Simulation summary

| formula | space group | system | theory | remark | result |
|---|---|---|---|---|---|
| K$_{2}$YHfAu$_{4}$ | P4/mmm | - | GGA-PBEsol | - | bulk modulus K 45 GPa |
| Cr$_{2}$GeB$_{2}$ | P$\bar{4}$m2 | - | r²SCAN | - | maximum on-site magnetic moment 0.94 Bohr magnetons; J$_{s}$ 0.00 T; magnitude of the spin polarisation P at the Fermi energy 0.00 %; energy of the lowest non-ferromagnetic order relative to the ferromagnetic state -16.9 meV per magnetic atom |
| MnFe$_{6}$Co (103) surface | P4/mmm | - | r²SCAN | - | surface energy σ 2.55 J m-2 |
| Ca$_{3}$SbTe | P3m1 | - | r²SCAN+rVV10 | the magnetic order is undecided | net spin moment 0.13 μ_B/atom |
| KLi$_{5}$Nb$_{6}$O$_{12}$ | P31m | - | r²SCAN | - | E$_{f}$ -2.54 eV atom⁻¹ |
| scandium tantalate | I4$_{1}$md | - | r²SCAN | - | high-frequency dielectric constant ε$_{∞}$ (r2SCAN) 4.78 |
| chromium uranate | Pbcn | - | r²SCAN+U | - | modulus of elasticity in shear 74 GPa; tensile modulus 196 GPa |
| LiMgCd$_{3}$InO$_{6}$ | Fdd2 | oxygen vacancy defect (Vac$_\text{O}$) | the study of a defect in HSE06 (with r²SCAN's lattice and size correction) | - | HSE06-calculated depth of the deepest anion vacancy defect level, measured from the nearer of the VBM and CBM 0.17 eV; donor level below the CBM (HSE06) 0.09 eV |